Simulation summary

BiSbSe3, sheet; HSEsol (remark: doubtful); electron affinity 5.16 eV
Bi₂S₃, two-dimensional (2D) nanosheet; PBE+D3(BJ); electron affinity 5.27 eV
SnMgO₂, two-dimensional (2D) nanosheet, +1.5% uniaxial strain along a shortest lattice vector; GGA-PBE (remark: doubtful); electron affinity 1.28 eV
WMoS₄, two-dimensional (2D) nanosheet; r²SCAN; electron affinity 4.27 eV
ZrSnS₄, two-dimensional (2D) nanosheet, +0.75% uniaxial strain in its plane, at right angles to a shortest lattice vector; HSE06@PBE; electron affinity 6.01 eV
W₃S₄Se₂, two-dimensional (2D) nanosheet, +3% biaxial strain in its plane; GGA-PBEsol (remark: doubtful); electron affinity 3.95 eV
MoSSe, two-dimensional (2D) nanosheet, +2% biaxial strain in its plane; optB86b-vdW; electron affinity 4.44 eV
ZrSeTe, two-dimensional (2D) nanosheet; r²SCAN; electron affinity 4.89 eV
CdF2, sheet; PW91; electron affinity 5.00 eV
In₃GaSe₃S, two-dimensional (2D) nanosheet, +1.2% biaxial strain in its plane; HSE06@PBE (remark: doubtful); electron affinity 4.33 eV
WMoO₆, two-dimensional (2D) nanosheet; MS2 (remark: doubtful); electron affinity 6.89 eV
HfTiS6, sheet, -2% biaxial strain in its plane; HSE06 (remark: doubtful); electron affinity 4.88 eV
CrPS₄, two-dimensional (2D) nanosheet, +0.5% biaxial strain in its plane; GGA-PBEsol; electron affinity 5.05 eV
GeBi₂Te₄, two-dimensional (2D) nanosheet; PBE0@PBE (remark: doubtful); electron affinity 3.85 eV
GeBiSbTe₄, two-dimensional (2D) nanosheet, +2% uniaxial strain in its plane, at right angles to a shortest lattice vector; LDA; electron affinity 4.52 eV
Ga₂TeSe, two-dimensional (2D) nanosheet; r²SCAN (remark: doubtful); electron affinity 4.23 eV
MgI₂, two-dimensional (2D) nanosheet; HSE06@PBE; electron affinity 2.33 eV
Sb₂Te₃, two-dimensional (2D) nanosheet, +1.5% biaxial strain in its plane; PBE+D3(BJ); electron affinity 4.37 eV
WMo₃O₁₂, two-dimensional (2D) nanosheet, -1% biaxial strain in its plane; HSE06@PBE (remark: doubtful); electron affinity 6.70 eV
BiSb₃Se₂Te₄, two-dimensional (2D) nanosheet; PBE+D3(BJ); electron affinity 4.37 eV
GeBiSbSe₄, two-dimensional (2D) nanosheet; LDA (remark: doubtful); electron affinity 5.64 eV
AsI₃, two-dimensional (2D) nanosheet, +0.5% biaxial strain in its plane; PBE+D3(BJ); electron affinity 3.96 eV
HfZrSe₂Te₂, two-dimensional (2D) nanosheet, +3% biaxial strain in its plane; GGA-PBE; electron affinity 4.88 eV
Pt₃TeS₂Se₃, two-dimensional (2D) nanosheet, +1% biaxial strain in its plane; LDA; electron affinity 4.55 eV
InTeI, sheet, +3% uniaxial strain along a shortest lattice vector; RPBE; electron affinity 4.24 eV
Zr2Se3S, sheet, -1.5% biaxial strain in its plane; GGA-PBEsol; electron affinity 5.34 eV
MoSeTe, two-dimensional (2D) nanosheet; LAK; electron affinity 3.90 eV
GaS, two-dimensional (2D) nanosheet; HSE06+D3(BJ); electron affinity 3.53 eV
Sn2BiNbO6, sheet; GGA-PBEsol; electron affinity 2.85 eV
SnSeS, two-dimensional (2D) nanosheet; HSE06@PBE (remark: doubtful); electron affinity 5.13 eV
SnSe2, sheet, +3% biaxial strain in its plane; r²SCAN; electron affinity 5.39 eV
In2SeS, sheet; r²SCAN+D3(BJ) (remark: doubtful); electron affinity 4.36 eV